1. atomic Br adsorbed on Mo(110): detailed balance with unit sticking on RPBE//rev-vdW-DF2 (remark: the same calculation in rev-vdW-DF2 missed its lab check on binding energies) desorption rate constant at 200 °C, log10(k/s⁻¹) -22.0, desorption rate constant at 300 °C, log10(k/s⁻¹) -15.7, desorption rate constant at 400 °C, log10(k/s⁻¹) -11.2